MoF2Cl2 + Cl⁻ channel of DEA to gaseous MoF2Cl3 / B2GP-PLYP-D3(BJ)//ωB97X-D3(BJ) (remark: not checked against measurements) / thermochemical threshold at 0 K: -1.14 eV
a free-standing (110) film of 5 cation layers cut from polar orthorhombic (Pmn21) HfO2, indexed on a 3.4 × 5.1 × 3.8 Å cell, in-plane lattice relaxed, with areas as cut, bare / r²SCAN+rVV10 (remark: not checked against measurements; the film left that phase as it relaxed, and what it became depends on the search) / interlayer spacing between cation layers 1 and 2 (numbered from the surface, averaged over both faces): 3.000 Å / interlayer spacing between cation layers 2 and 3 (numbered from the surface, averaged over both faces): 3.080 Å
OH-terminated α-cristobalite SiO2(101) bearing 4.9 single Si–OH groups per square nanometer, N atom (in C6H19AlHfN3O2; bonded to 2 C and Hf; one of 3 alike) of the adsorbed product of the step Al-O-H* + Hf(NMe2)4 → Al-O-Hf(NMe2)3* + HNMe2 (earlier: AlMe3 monomer binds at O-H and loses Me as CH4, then H2O replaces the grafted group's Me with OH, releasing CH4 (twice)), areal coverage of 0.61 per square nanometer / r²SCAN on r²SCAN+rVV10 geometries (remark: the product may have lower forms) / ground-state Bader charge of N: -1.32 e / net Bader charge of the core-ionized nitrogen atom, core-hole charge included: -1.20 e / change in adsorbate Bader electron population from the ground state to the core-hole state (overestimates electron transfer): 0.07 / range (max − min) of N 1s shifts over like atoms in the initial-state approximation: 0.35 eV
trigonal strontium digermanide, crystal structure from r2SCAN / HSE06 + Boltzmann transport with a constant mean free path (remark: the same calculation in r2SCAN missed its lab check; the mean Hall coefficient's sign depends on the scattering that is assumed; so anisotropic that a polycrystal's value can lie far from the mean) / low-field Hall coefficient R0 for H ∥ a at T = 295 K: -11.0 ×10⁻¹⁰ m³/C / RH (ordinary, B → 0, B ∥ c, T = 295 K, negative if electron-like): -37.9 ×10⁻¹⁰ m³/C / orientationally averaged weak-field ordinary Hall coefficient at 295 K: -20.0 ×10⁻¹⁰ m³/C